Computed values

crystal & space group & system & theory & remark & ionization energy [eV] \\
\hline
B-O$_5$Ta$_2$ (001) & - & 8.0 Å film & rMGGAC & - & 8.76 \\
In$_5$N$_2$P$_3$ (010) & No. 8 & 5.8 Å film & HSE06 & - & 5.66 \\
BrPoSc & No. 59 & sheet, 2 layers & rVV10 & - & 4.79 \\
SrSeO3 & Pnma & (100) surface, 18.7 Å film & vdW-DF-cx & - & 5.34 \\
pyrite-type PbO2 & Pa-3 & (001) surface, 5.4 Å film & PBEsol+D3(BJ) & - & 7.22 \\
Bi$_2$O$_6$U (11-20) & No. 164 & 5.8 Å film & r²SCAN+D4 & - & 6.07 \\
N$_2$SrTi & - & (100) film, about 10 Å thick & r2SCAN & - & 3.50 \\
AgCrFO$_3$ & No. 12 & sheet, 1 layer & rVV10 & - & 7.01 \\
PbSSeSn & No. 6 & sheet, 1 layer & LDA & doubtful & 5.16 \\
BaH$_4$Mg (110) & No. 63 & 7.9 Å film & PBEsol+D3(BJ) & - & 3.36 \\
HgSeTe$_4$Zn$_4$ (010) & No. 8 & 6.4 Å film & HISS & - & 6.03 \\
PbGe2Br6 & C2/m & sheet, 2 layers & r²SCAN+rVV10 & - & 6.77 \\
Cs2ThI6 & Fm-3m & (111) surface, 6.9 Å film & HSE06 & - & 6.65 \\
MgO$_2$Zn (100) & No. 129 & 7.5 Å film & LDA & - & 4.82 \\
O$_5$Si$_2$Zn (001) & No. 63 & 4.9 Å film & LDA & - & 7.39 \\
Lu2Si2O7 & P21/c & (010) surface, 10.6 Å film & HSE06 & - & 7.77 \\